DFT results

PBEsol on HSE06 geometries predicts that the (N_O + N_O) complex in monoclinic indium gallium zinc oxide [No. 10] (Ga and Zn ordered in rows, charge +2, spin 1, on the O site with 2 Ga and 2 Zn at a mean 1.99 Å and the O site with 3 In and 1 Zn at a mean 2.12 Å, about C1 symmetry, nucleus: In with 5 O at 2.08 to 2.31 Å and 1 N at 2.22 Å, 2.22 Å from the atom with the most spin) (remark: the ground state is unsure) has a CQ(¹¹⁵In) of 149 MHz and a spin density integrated over the atom's Voronoi cell of 0.044 electrons.